First-principles data

SnFe₃Ge₂ (space group P6/mmm) | rev-vdW-DF2 | D(E) averaged from about 0.2 eV below to about 0.2 eV above EF: 1.118 states/eV per atom | spin polarisation in the vicinity of the Fermi level: -41.10 % | largest local spin magnetic moment μ_spin: 1.430 μB
SrPd (space group R-3m) | DFT-r2SCAN | D(E) averaged from about 0.2 eV below to about 0.2 eV above EF: 0.704 states/eV per atom
CdHfN₂ (space group R3̄m) | DFT (LDA) | elastic stiffness coefficient c33: 315.8 GPa | elastic stiffness coefficient c44: 33.40 GPa | νH: 0.336
LiNiH3 (space group Pm-3m) | DFT-PBEsol | volume: 7 A^3/atom
ordered Mo₀.₅W₀.₅Rh₃ (space group P6̄m2) | DFT (LDA) | E_form: -0.3 eV atom⁻¹
In4BiSb3 (space group P-43m) | DFT-r2SCAN | mass per unit volume: 5.954 g/cm3 | average nearest-neighbour interatomic distance: 2.854 Å | lattice constant a: 6.606 Å | average distance from Sb to its 4 nearest neighbors: 2.848 Å | average distance from Bi to its 4 nearest neighbors: 2.898 Å
BaLaCoO₄ (space group I4mm) | MACE-MPA-0 (machine-learned potential) | Hill-averaged shear modulus GH: 40.05 GPa | Hill-averaged Young's modulus: 104.2 GPa | elastic stiffness coefficient c11: 126.8 GPa | elastic stiffness coefficient c12: 73.81 GPa | elastic stiffness coefficient c13: 64.26 GPa | elastic stiffness coefficient c33: 124.7 GPa
TaWMo₂As₄ (space group Amm2), constrained to the TaWMo₂P₄ lattice | HSEsol+SOC | calculated band gap Eg: 0.0 eV